{"formula": "BaAl2Si2O8", "sg": "C2/c", "case": "(11-1) surface, ending in AlSi over 2 O, from the bulk band edges", "xc": "DFT (r2SCAN)", "electron affinity [eV]": 1.21}
{"formula": "orthorhombic lanthanum cuprate", "case": "(110) facet, top layer Cu, then La, from the bulk band edges", "xc": "hybrid DFT (HSE06)", "electron affinity [eV]": 1.89}
{"formula": "monoclinic CdZn2Te3", "sg": "Cc", "case": "substitutional F on the Te site (F(Te)), Wyckoff 4a (0.13, 0.26, 0.87), at the chemical potential limit that most favors the defect", "xc": "r2SCAN+rVV10 with HSE06 band edges", "E_f(q = +1, EF = E_VBM) [eV]": 0.80, "E_f(q = 0, EF = E_VBM) [eV]": 2.31, "E_f(q = -1, EF = E_VBM) [eV]": 3.02}
{"formula": "orthorhombic ZnFeSnO4", "sg": "Imma", "case": "(011) facet, top layer half a plane of Sn, then Zn", "xc": "DFT (r2SCAN)", "specific surface energy [J m⁻²]": 0.49}
{"formula": "silicon (Si)", "case": "Ge–vacancy pair moving on the Si sublattice, diamond-cubic, net charge 0", "xc": "hybrid DFT (HSE06)", "remark": "this method missed its lab check", "three-dimensional diffusion barrier [eV]": 0.63}
{"formula": "AlSb1−xAsx (x = 0.509)", "sg": "F-43m", "case": "random solid solution", "xc": "r2SCAN+rVV10", "E_mix [meV/atom]": 27.6, "ΔH_mix/[x(1 − x)] [eV per shared site]": 0.221, "mass density [g/cc]": 4.03, "deviation from Vegard's law, (V − V_Vegard)/V_Vegard [%]": -0.2}
{"formula": "orthorhombic Ho3GaS6", "sg": "Cmc21", "case": "(010) facet, top layer 2 S, then S", "xc": "DFT (r2SCAN)", "remark": "4f levels left out", "occupied surface-state level above the bulk VBM [eV]": 1.15, "isotropic part of the surface stress tensor (positive for tension) [N/m]": -0.8}
{"formula": "tetragonal Hf2NiRuSb2", "sg": "I-42d", "case": "(101) facet, top layer HfSb, then Ru, HfSb and Ru, from the bulk band edges", "xc": "hybrid DFT (HSE06)", "electron affinity [eV]": 3.72}
{"formula": "trigonal YScAg2Sn2", "sg": "P3m1", "case": "(10-10) facet, top layer AgSn, then YSc", "xc": "DFT (r2SCAN)", "E_vac − EF [eV]": 4.50}
{"formula": "C9H8MnO6", "sg": "P21", "case": "(001) surface, ending in 2 H (out of C2H3) over 2 C (out of C2H), CH, C, H (out of C2H), C2H (out of C2H3) and CHO, from the bulk band edges", "xc": "r2SCAN+rVV10", "electron affinity [eV]": 1.81}
{"formula": "orthorhombic vanadium pentafluoride (VF5)", "sg": "Pnma", "case": "(101) facet, top layer 3 F, then V (out of VF), 2 F, 2 F, F (out of VF), VF2 and F", "xc": "r2SCAN+rVV10", "isotropic part of the surface stress tensor (positive for tension) [N/m]": 0.0}
{"formula": "orthorhombic Ra2In2O5", "sg": "Ima2", "case": "Ra vacancy (V(Ra))", "xc": "r2SCAN with HSE06 band edges", "E_ZPL (electron capture, initial charge -1) [eV]": 1.20, "relaxation energy for electron capture in charge state -1 [eV]": 0.79, "⟨ħω⟩ (e⁻ capture, initial q = -1) [meV]": 40, "Huang–Rhys factor S (lower bound, electron capture, q = -1)": 19.9, "configuration-coordinate crossing-point barrier for electron capture by the -1 charge state [eV]": 0.05}
{"formula": "Ir2Si", "sg": "Pnma", "case": "dilute Mn solute", "xc": "DFT (r2SCAN)", "remark": "it replaces Si", "solution energy referenced to the solute chemical potential at saturation [eV]": 0.49, "relaxation volume ΔV_rel [Å³ per solute atom]": 1.0, "impurity magnetic moment [μ_B]": 3.4}
{"formula": "orthorhombic Au2InSn", "sg": "Pmmn", "case": "(011) facet, top layer Sn, then 2 Au", "xc": "DFT (r2SCAN)", "specific surface energy [J m⁻²]": 0.77}
{"formula": "B2 AuZn", "case": "(111) facet, top layer half a plane of Au, then Zn", "xc": "DFT (r2SCAN)", "E_vac − EF [eV]": 4.59}
{"formula": "orthorhombic Ba2YGaTe5", "sg": "Cmc21", "case": "substitutional Fe on the Ga site (Fe(Ga)), at the chemical potential limit most favorable to the defect", "xc": "r2SCAN+rVV10 with HSE06 band edges", "E_f(q = 0, EF = E_VBM) [eV]": 0.16, "E_f(q = -1, EF = E_VBM) [eV]": 0.98}